DFT results

Compound & Functional & Remark & 300 °C reverse rate constant per site at unit coverages, log10(k/s⁻¹) \\
\hline
surface reaction SiBrI$_3$(ads) → SiI$_3$(ads) + Br(ads) on C49-TiSi$_2$(021) with Si termination (lattice parameters a < c < b) & harmonic transition-state theory on rev-vdW-DF2 & this method missed its lab check on barriers; the surface itself rearranges; an adsorbate has partly split; a lower path, on which other bonds change too, may exist; further bonds break past the saddle & -6.8 \\